Calculated properties

LDA gives a neutral H interstitial defect (H_{i}) in BiSb3SeTe5 (space group Cm) (supercell size: 30 atoms, reference: pure elements) (remark: doubtful: it includes the strain energy of another functional's geometry) a defect formation enthalpy ΔH_f of 0.75 eV.

PET-OMat-S+D3(BJ) (machine-learned potential) predicts that a neutral In-on-Al antisite (site 1 of 2) in In2GaAl2P5 (space group Cm) (30-atom cell, from the pure elements) has a defect formation enthalpy ΔH_f of 0.80 eV.

MACE-MPA-0 (machine-learned potential) predicts that a neutral H interstitial defect (H_{i}) in TiP (space group P6_3/mmc) (32-atom supercell, P-rich conditions) has a defect formation enthalpy ΔH_f of 0.67 eV.

PET-OMat-S (machine-learned potential) gives a neutral vacant Si site (VSi) (site 1 of 5) in Ti8Si7Ge (space group P2/m) (supercell size: 32 atoms, reference: pure elements) a defect formation enthalpy ΔH_f of 1.96 eV.